gas-phase electron-impact dissociative ionization e + CH3 → CH2⁺ + H + 2e by CCSD(T)//ωB97X-D3(BJ) (remark: not checked against measurements) -> thermochemical threshold at 0 K 15.04 eV